| Compound | System | Theory | Remark | Result |
|---|---|---|---|---|
| gaseous HfCp(OH)3⁻ | doublet, anion of: (cyclopentadienyl)trihydroxohafnium | ωB97X-D3(BJ) | the ion is at best metastable | Hf partial atomic charge (Hirshfeld) 0.43 e; Cp ligand charge (Hirshfeld) -0.40 e; lowest Hirshfeld group charge among the hydroxyl ligands -0.35 e; most positive Hirshfeld fragment charge of a hydroxo (OH) ligand -0.33 e; Hirshfeld Nα − Nβ for the Hf atom 0.77; Hirshfeld spin density on the cyclopentadienyl ligand 0.16 |
| gaseous Hf(SiH3)(OMe)3⁺ | doublet, cation of: trimethoxo(silyl)hafnium | ωB97X-D3(BJ) | - | Hf partial atomic charge (Hirshfeld) 0.93 e; net Hirshfeld charge of the SiH3 fragment 0.39 e; Hirshfeld charge per OMe ligand -0.11 e; Hirshfeld Nα − Nβ for the Hf atom 0.32; Hirshfeld spin population on the SiH₃ ligand 0.67; Hirshfeld spin population on each methoxy ligand 0 |
| gaseous Hf(OMe)4(NCMe)⁺ | doublet, cation of: (acetonitrile)tetramethoxohafnium | ωB97X-D3(BJ) | - | Hf partial atomic charge (Hirshfeld) 0.84 e; minimum Hirshfeld charge of any OMe ligand -0.17 e; max q_Hirshfeld(OMe ligand) 0.28 e; Hirshfeld charge on the acetonitrile ligand 0.35 e; Hirshfeld Nα − Nβ for the Hf atom 0.00; lowest Hirshfeld spin population among the individual methoxo ligands 0.00 |
| gaseous HfF2(NMe2)2 | name: bis(dimethylamido)difluorohafnium | ωB97X-D3(BJ) | - | Hf partial atomic charge (Hirshfeld) 0.82 e; partial charge per F atom (Hirshfeld) -0.30 e; least positive Hirshfeld partial charge on a dimethylamido (NMe2) ligand -0.12 e; maximum Hirshfeld group charge q(NMe2) of an individual dimethylamido ligand -0.10 e |
| gaseous Hf(NH2)(NMe2) | name: amido(dimethylamido)hafnium | ωB97X-D3(BJ) | - | Hf partial atomic charge (Hirshfeld) 0.33 e; Hirshfeld partial charge on the amido ligand -0.19 e; Hirshfeld charge of the dimethylamido group -0.14 e |
| gaseous HfCl(OMe)2⁻ | singlet, anion of: chlorodimethoxohafnium | ωB97X-D3(BJ) | - | Hf partial atomic charge (Hirshfeld) 0.08 e; Cl partial atomic charge (Hirshfeld) -0.38 e; Hirshfeld charge per OMe ligand -0.35 e |
| gaseous Hf(EtCp)⁻ | triplet, anion of: (ethylcyclopentadienyl)hafnium | ωB97X-D3(BJ) | a ground state's spin is unsure | Hf partial atomic charge (Hirshfeld) -0.37 e; Hirshfeld charge of the ethylcyclopentadienyl group -0.63 e; Hirshfeld Nα − Nβ for the Hf atom 1.39; Hirshfeld spin population on the ethylcyclopentadienyl ligand 0.61 |
| gaseous HfCl(OMe) | name: chloro(methoxo)hafnium | ωB97X-D3(BJ) | - | Hf partial atomic charge (Hirshfeld) 0.44 e; Cl partial atomic charge (Hirshfeld) -0.26 e; charge on the MeO ligand from Hirshfeld population analysis -0.18 e |
| gaseous HfCl3(NEtMe)⁻ | doublet, anion of: trichloro(ethylmethylamido)hafnium | ωB97X-D3(BJ) | - | Hf partial atomic charge (Hirshfeld) 0.37 e; partial charge per Cl atom (Hirshfeld) -0.36 e; Hirshfeld charge on the NEtMe ligand -0.31 e; Hirshfeld Nα − Nβ for the Hf atom 0.80; Hirshfeld Nα − Nβ for each Cl atom 0.04; Hirshfeld spin population on the NEtMe ligand 0.08 |
| gaseous HfBr4⁻ | doublet, anion of: hafnium tetrabromide | ωB97X-D3(BJ) | - | Hf partial atomic charge (Hirshfeld) 0.28 e; partial charge per Br atom (Hirshfeld) -0.32 e; Hirshfeld Nα − Nβ for the Hf atom 0.83; Hirshfeld Nα − Nβ for each Br atom 0.04 |
| gaseous HfF2(OH)⁺ | singlet, cation of: difluoro(hydroxo)hafnium | ωB97X-D3(BJ) | - | Hf partial atomic charge (Hirshfeld) 1.46 e; partial charge per F atom (Hirshfeld) -0.20 e; Hirshfeld (stockholder) charge of coordinated OH -0.06 e |
| gaseous HfO(OH)2⁻ | doublet, anion of: dihydroxooxohafnium | ωB97X-D3(BJ) | - | Hf partial atomic charge (Hirshfeld) 0.26 e; charge from Hirshfeld population analysis on the lone O bound to the central Hf -0.63 e; sum of the O and H Hirshfeld charges in each hydroxo ligand -0.32 e; Hirshfeld Nα − Nβ for the Hf atom 0.96; Hirshfeld ρs of the terminal O at the central Hf 0.00; Hirshfeld spin population ρs of each hydroxo group 0.02 |
| gaseous HfCl(NH2) | name: amidochlorohafnium | ωB97X-D3(BJ) | - | Hf partial atomic charge (Hirshfeld) 0.40 e; Cl partial atomic charge (Hirshfeld) -0.24 e; Hirshfeld partial charge on the amido ligand -0.16 e |
| gaseous HfCl4(PMe3) | name: tetrachloro(trimethylphosphine)hafnium | ωB97X-D3(BJ) | - | Hf partial atomic charge (Hirshfeld) 0.54 e; minimum Hirshfeld atomic charge q(Cl) -0.23 e; highest net charge on an individual chlorine atom from Hirshfeld population analysis -0.20 e; Hirshfeld charge on the trimethylphosphine ligand 0.28 e |
| gaseous HfCp(OMe) | name: (cyclopentadienyl)(methoxo)hafnium | ωB97X-D3(BJ) | - | Hf partial atomic charge (Hirshfeld) 0.33 e; Cp ligand charge (Hirshfeld) -0.11 e; charge on the MeO ligand from Hirshfeld population analysis -0.22 e |
| gaseous HfCp2Me⁻ | singlet, anion of: bis(cyclopentadienyl)(methyl)hafnium | ωB97X-D3(BJ) | more diffuse functions might bind the anion more | Hf partial atomic charge (Hirshfeld) 0.30 e; Hirshfeld fragment charge of each Cp -0.47 e; Hirshfeld fragment charge of the CH3 ligand -0.36 e |
| gaseous HfCp(OMe)3⁺ | doublet, cation of: (cyclopentadienyl)trimethoxohafnium | ωB97X-D3(BJ) | - | Hf partial atomic charge (Hirshfeld) 0.80 e; Cp ligand charge (Hirshfeld) 0.56 e; minimum Hirshfeld charge of any OMe ligand -0.14 e; max q_Hirshfeld(OMe ligand) -0.10 e; Hirshfeld Nα − Nβ for the Hf atom 0.03; Hirshfeld spin density on the cyclopentadienyl ligand 0.84 |
| gaseous Hf(CH2Ph)Cl3 | name: (benzyl)trichlorohafnium | ωB97X-D3(BJ) | - | Hf partial atomic charge (Hirshfeld) 0.61 e; Hirshfeld charge on the benzyl ligand 0.00 e; minimum Hirshfeld atomic charge q(Cl) -0.23 e; highest net charge on an individual chlorine atom from Hirshfeld population analysis -0.19 e |
| gaseous Hf(NH2)3(NMe2)⁺ | doublet, cation of: triamido(dimethylamido)hafnium | ωB97X-D3(BJ) | - | Hf partial atomic charge (Hirshfeld) 0.88 e; net charge of each amido ligand from Hirshfeld population analysis -0.10 e; Hirshfeld charge of the dimethylamido group 0.42 e; Hirshfeld Nα − Nβ for the Hf atom 0.01; Hirshfeld spin population per amido ligand 0.03; Hirshfeld spin density on the NMe2 ligand 0.94 |
| gaseous Hf(OiPr)3 | name: triisopropoxohafnium | ωB97X-D3(BJ) | - | Hf partial atomic charge (Hirshfeld) 0.63 e; Hirshfeld charge on each isopropoxo ligand -0.21 e; Hirshfeld Nα − Nβ for the Hf atom 0.94; Hirshfeld spin population on each isopropoxo ligand 0.02 |
| gaseous Hf(NMe2)(OH)2⁻ | singlet, anion of: (dimethylamido)dihydroxohafnium | ωB97X-D3(BJ) | - | Hf partial atomic charge (Hirshfeld) 0.07 e; Hirshfeld charge of the dimethylamido group -0.35 e; sum of the O and H Hirshfeld charges in each hydroxo ligand -0.36 e |
| gaseous HfCl3(SMe)⁻ | doublet, anion of: trichloro(methanethiolato)hafnium | ωB97X-D3(BJ) | - | Hf partial atomic charge (Hirshfeld) 0.32 e; partial charge per Cl atom (Hirshfeld) -0.34 e; Hirshfeld charge on the methanethiolato ligand -0.31 e; Hirshfeld Nα − Nβ for the Hf atom 0.80; Hirshfeld Nα − Nβ for each Cl atom 0.04; Hirshfeld spin population on the methanethiolato ligand 0.09 |
| gaseous Hf(NMe2)3 | name: tris(dimethylamido)hafnium | ωB97X-D3(BJ) | - | Hf partial atomic charge (Hirshfeld) 0.48 e; charge per NMe2 ligand (Hirshfeld) -0.16 e; Hirshfeld Nα − Nβ for the Hf atom 0.91; Hirshfeld spin population per dimethylamido ligand 0.03 |
| gaseous HfHF3⁻ | doublet, anion of: trifluorohydridohafnium | ωB97X-D3(BJ) | - | Hf partial atomic charge (Hirshfeld) 0.33 e; H partial atomic charge (Hirshfeld) -0.25 e; minimum Hirshfeld atomic charge q(F) -0.36 e; highest net charge on an individual fluorine atom from Hirshfeld population analysis -0.35 e; Hirshfeld Nα − Nβ for the Hf atom 0.91; Hirshfeld Nα − Nβ for the H atom 0.03 |
| gaseous HfI(NMe2)3⁻ | doublet, anion of: tris(dimethylamido)iodohafnium | ωB97X-D3(BJ) | the ion is at best metastable | Hf partial atomic charge (Hirshfeld) 0.44 e; I partial atomic charge (Hirshfeld) -0.43 e; least positive Hirshfeld partial charge on a dimethylamido (NMe2) ligand -0.35 e; maximum Hirshfeld group charge q(NMe2) of an individual dimethylamido ligand -0.31 e; Hirshfeld Nα − Nβ for the Hf atom 0.77; Hirshfeld Nα − Nβ for the I atom 0.07 |
| gaseous Hf(iPr)(OMe)3 | name: isopropyltrimethoxohafnium | ωB97X-D3(BJ) | - | Hf partial atomic charge (Hirshfeld) 0.81 e; Hirshfeld (stockholder) charge of the propan-2-yl group -0.18 e; Hirshfeld charge per OMe ligand -0.21 e |
| gaseous HfCp(NH2)⁺ | doublet, cation of: amido(cyclopentadienyl)hafnium | ωB97X-D3(BJ) | - | Hf partial atomic charge (Hirshfeld) 0.87 e; Cp ligand charge (Hirshfeld) 0.20 e; Hirshfeld partial charge on the amido ligand -0.07 e; Hirshfeld Nα − Nβ for the Hf atom 0.86; Hirshfeld spin density on the cyclopentadienyl ligand 0.11; amido ligand spin population (Hirshfeld) 0.02 |